Calculations on TaNbAuZn (Cmm2) with r²SCAN yield a field gradient Vzz (Ta) of 11.2 ×10²¹ V/m², a field gradient's asymmetry (Ta) of 0.09, a quadrupole coupling size (Ta) of 855 MHz, a highest NQR line (Ta) of 183 MHz, a field gradient Vzz (Nb) of 4.10 ×10²¹ V/m² and a field gradient's asymmetry (Nb) of 0.48. Calculations on Ir2ZnGa2 (P4/mbm) with r²SCAN yield a field gradient Vzz (Zn) of 11.4 ×10²¹ V/m², a field gradient's asymmetry (Zn) of 0.00, a quadrupole coupling size (Zn) of 33.7 MHz, a highest NQR line (Zn) of 10.1 MHz, a field gradient Vzz (Ga) of -6.33 ×10²¹ V/m² and a field gradient's asymmetry (Ga) of 0.60. Calculations on CaAu3Sb (P21/c) with r²SCAN yield a field gradient Vzz (Ca) of -0.70 ×10²¹ V/m², a field gradient's asymmetry (Ca) of 0.77, a quadrupole coupling size (Ca) of 0.694 MHz, a highest NQR line (Ca) of 0.139 MHz, a field gradient Vzz (Sb) of -11.2 ×10²¹ V/m² and a field gradient's asymmetry (Sb) of 0.96. With r²SCAN, we obtain for Ca3Rh2Si2 (Pbcm) a field gradient Vzz (Rh) of -12.7 ×10²¹ V/m² and a field gradient's asymmetry (Rh) of 0.66. Calculations on Fe2CoZnC (C2/m) with r²SCAN yield a field gradient Vzz (Fe) of -11.0 ×10²¹ V/m², a field gradient's asymmetry (Fe) of 0.20, a field gradient Vzz (Co) of -7.19 ×10²¹ V/m², a field gradient's asymmetry (Co) of 0.44, a quadrupole coupling size (Co) of 73.0 MHz and a highest NQR line (Co) of 15.3 MHz. Calculations on CsRb2AsF6 (P21/c) with r²SCAN yield a field gradient Vzz (Cs) of -7.42 ×10²¹ V/m², a field gradient's asymmetry (Cs) of 0.42, a quadrupole coupling size (Cs) of 0.616 MHz, a highest NQR line (Cs) of 0.130 MHz, a field gradient Vzz (Rb) of 3.28 ×10²¹ V/m² and a field gradient's asymmetry (Rb) of 0.95. With r²SCAN, we obtain for LaPdAuSn2 (P21/m) a field gradient Vzz (La) of 3.36 ×10²¹ V/m², a field gradient's asymmetry (La) of 0.05, a quadrupole coupling size (La) of 16.8 MHz, a highest NQR line (La) of 3.59 MHz, a field gradient Vzz (Pd) of -0.66 ×10²¹ V/m² and a field gradient's asymmetry (Pd) of 0.31. With r²SCAN, we obtain for LaNiCuGaSn (P4/nmm) a field gradient Vzz (Ga) of -1.27 ×10²¹ V/m², a field gradient's asymmetry (Ga) of 0.00, a quadrupole coupling size (Ga) of 5.23 MHz, a highest NQR line (Ga) of 2.62 MHz, a field gradient Vzz (Sn) of -14.3 ×10²¹ V/m² and a field gradient's asymmetry (Sn) of 0.00. With r²SCAN+rVV10, we obtain for SnSbTe4 (C2/m) a field gradient Vzz (Sn) of 6.22 ×10²¹ V/m², a field gradient's asymmetry (Sn) of 0.12, a field gradient Vzz (Sb) of 8.04 ×10²¹ V/m², a field gradient's asymmetry (Sb) of 0.13, a quadrupole coupling size (Sb) of 106 MHz and a highest NQR line (Sb) of 31.6 MHz. Calculations on CuScS2 (P2/m) with r²SCAN yield a field gradient Vzz (Cu) of 1.26 ×10²¹ V/m², a field gradient's asymmetry (Cu) of 0.37, a quadrupole coupling size (Cu) of 6.70 MHz and a highest NQR line (Cu) of 3.43 MHz. With r²SCAN, we obtain for LiTaSe3 (C2) a field gradient Vzz (Ta) of -9.48 ×10²¹ V/m², a field gradient's asymmetry (Ta) of 0.79, a quadrupole coupling size (Ta) of 727 MHz and a highest NQR line (Ta) of 145 MHz. Calculations on CrRh2O6 (P42/mnm) with r²SCAN yield a field gradient Vzz (Cr) of -5.27 ×10²¹ V/m², a field gradient's asymmetry (Cr) of 0.25, a quadrupole coupling size (Cr) of 19.1 MHz, a highest NQR line (Cr) of 9.66 MHz, a field gradient Vzz (Rh) of -7.06 ×10²¹ V/m² and a field gradient's asymmetry (Rh) of 0.36.